Simulation summary

Mg2HfIn (P4/mmm) was studied in r2SCAN meta-GGA, where its ΔEf equals -0.1 eV/atom.
MoAu5 (P2/m) was studied in r2SCAN meta-GGA (remark: doubtful: it includes the strain energy of another functional's geometry), where its ΔEf equals 0.2 eV/atom.
Within DFT-LDA, Ti5S4Se6 (C2/m) (remark: doubtful: it includes the strain energy of another functional's geometry) is found to have a ΔEf of -1.4 eV/atom.
MnIrO4 (P2/m) was studied in rVV10, where its ΔEf equals -1.2 eV/atom.
Ni2Cu2In5Bi (P3m1) was studied in DFT (PBEsol), where its ΔEf equals 0.0 eV/atom.
Within DFT (PBEsol), Hf2PtGe (P21/m) is found to have a ΔEf of -0.9 eV/atom.
NbPt2Ni (I4/mmm) was studied in rev-vdW-DF2, where its ΔEf equals -0.6 eV/atom.
Within r²SCAN+D3(BJ)-ATM, Ag2AlGaO4 (R-3m) is found to have a ΔEf of -1.8 eV/atom.
Nb2Co4Si3 (P-3m1) was studied in SevenNet-l3i5 (machine-learned potential) (remark: doubtful: it relaxed to a cell whose proportions differ from the given one's by over 8%), where its ΔEf equals -0.4 eV/atom.
Al2In2PAsSb2 (Amm2) was studied in MS1, where its ΔEf equals -0.3 eV/atom.
Al2CsAgO4 (P-6m2) was studied in DFT (PBEsol), where its ΔEf equals -1.9 eV/atom.
MgSnSTe (Amm2) was studied in WC (remark: doubtful: it includes the strain energy of another functional's geometry), where its ΔEf equals -0.6 eV/atom.